First-principles data

Calculations on N on O's site in amorphous In-Ga oxide (In:Ga = 1:5) (charge +1, as N bonded to an O, with O bonded to Ga at 1.95 Å, and N bonded to Ga at 1.92 Å, Ga at 1.93 Å, In at 2.36 Å) with DFT-r2SCAN (remark: a learned potential made the glass) yield a bond length d(O-N) of 1.504 Å, a maximum harmonic wavenumber ν̃_max of the defect atoms, host held fixed of 757 1/cm, an AIM charge q(O) of that atom of -0.81 e and an AIM charge q(N) of that atom of -0.91 e.